{"compound": "rhombohedral Sn₂K₂O₃", "method": "an optimally tuned hybrid (PBE-based, with a spin-orbit correction)", "calculated smallest vertical gap minus fundamental gap at the optimally tuned hybrid level [eV]": 0.00}
{"compound": "Cd₄Hg₂Tl₂Te₇", "space_group": "No. 8", "method": "an optimally tuned hybrid (PBE-based, with a spin-orbit correction)", "calculated smallest vertical gap minus fundamental gap at the optimally tuned hybrid level [eV]": 0.02}